Simulation summary

NaAg<sub>3</sub>Fe<sub>4</sub>F<sub>12</sub> (space group Pm) | PBE+U | volume 13 A^3/atom
ordered CdS<sub>0.5</sub>Te<sub>0.5</sub> (space group Cm), +1% biaxial strain in the (010) plane | r2SCAN | E(ε) − E(0) 1.193 meV/atom | mean biaxial stress (tension positive) 0.767 GPa